{"compound": "W deposition on an W(110) substrate by thermal ALD with sequential exposures to WO2Cl2 and then Zn(C2H5)2", "system": "doses: 10 Pa for 2 s then 100 Pa for 10 s, with 5 s purges", "method": "a mean-field microkinetic model on r2SCAN+rVV10//rev-vdW-DF2 (worse than guessing on published processes)", "remark": "this model missed its lab check; saturation is unsure, as dense layers rebuild the surface; no growth of W, with solid C favoured; that may be false, as this functional puts deposition too far uphill", "net W growth per cycle at 100 °C [atoms/nm²]": 0.00, "net W growth per cycle at 300 °C [atoms/nm²]": 0.00}